* reaction Ru(PhEt)(chd)* → Ru(PhEt)* + chd* on Ru(10-15) precovered with 5.9 CO per nm², 1.69 nm² cell, PhEt: ethylbenzene, chd: 1,3-cyclohexadiene: harmonic transition-state theory on optB88-vdW//rev-vdW-DF2 (remark: the same calculation in rev-vdW-DF2 missed its lab check on clean surfaces' barriers; a bond is so stretched that an adsorbate may be little more than its pieces; an adsorbate's ring lies on the surface, and has nearly left its metal; the barrier may be far too high, as the path may not begin at the reactant's lowest pose; the barrier may be far too high, as the top wasn't joined to the reactant; no saddle, as the path falls straight to the products; may be too fast, as any rise to the separated fragments isn't counted) log10 of the rate constant of the forward reaction in s⁻¹ at 200 °C 7.7, log10 of the rate constant of the forward reaction in s⁻¹ at 300 °C 8.7, log10 of the rate constant of the forward reaction in s⁻¹ at 400 °C 9.4